r2SCAN+rVV10 run on rhombohedral ScYO₃ (R32, #155) (remark: doubtful) finished: hole conductivity effective mass (directional harmonic mean) = 1.943 m_e
GGA-PBEsol run on Ga5AlAs6 (Cm), +1.6% uniaxial strain along [001] finished: a-axis length = 20.91 angstrom, b = 4.009 angstrom, lattice constant c = 7.074 angstrom, calculated density = 4.920 g cm⁻³, average nearest-neighbor distance ⟨d_NN⟩ = 2.464 angstrom, minimum first-shell coordination distance d_min of As = 2.461 angstrom
WC run on L12 NiAu₃ finished: formation energy from the elements = 0.15 eV per atom
HSE06@PBE run on h-boron nitride (P6₃/mmc, #194), uniaxial [11̄00] strain of -3% finished: calculated band gap E_g = 4.87 eV; vs measured: unstrained BN (hexagonal, P63/mmc): band gap 5.8 eV (298 K)
SevenNet-0 (machine-learned potential) run on trigonal TlIn₃Sb₄ (P3m1, #156) finished: lowest q = 0 optical phonon frequency ν_opt (minus sign if imaginary) = 21.75 1/cm
GGA-PBE run on tetragonal ordered Ga₀.₅Al₀.₅P (P4̄m2, #115), (001) plane strained biaxially by -0.5% finished: a-axis length = 3.876 angstrom, lattice constant c = 5.524 angstrom, calculated density = 3.174 g cm⁻³, average nearest-neighbor distance ⟨d_NN⟩ = 2.378 angstrom, minimum first-shell coordination distance d_min of P = 2.376 angstrom, longest P–neighbour distance in the first coordination sphere = 2.383 angstrom
GGA-PBE run on monoclinic K₂Sn₂Se₅ (C2/c, #15) (remark: doubtful: it includes the strain energy of another functional's geometry) finished: formation energy from the elements = -0.67 eV per atom
HSE run on hexagonal Bi₂ScAlO₆ (P6̄m2, #187) finished: calculated band gap E_g = 2.27 eV
GGA-PBEsol run on tetragonal ordered AlP₀.₈As₀.₂ (I4̄, #82) (remark: without LO-TO splitting) finished: highest phonon wavenumber at q = 0 (without LO–TO splitting) = 430 1/cm
PET-OMat-S (machine-learned potential) run on monoclinic AgCu₄Al₅ (C2/m, #12), uniaxial [010] strain of +3.6% finished: average volume per atom = 15.0 Å³ per atom
GGA-PBEsol run on monoclinic ordered In₀.₂₅Al₀.₇₅As (Cm, #8), uniaxial [001] strain of -2% finished: strain energy per atom = 2.920 meV/atom, uniaxial stress σ (positive in tension) = -1.883 GPa
GGA-PBEsol run on rhombohedral In₄NPSb₂ (R3m, #160) finished: average volume per atom = 26.9 Å³ per atom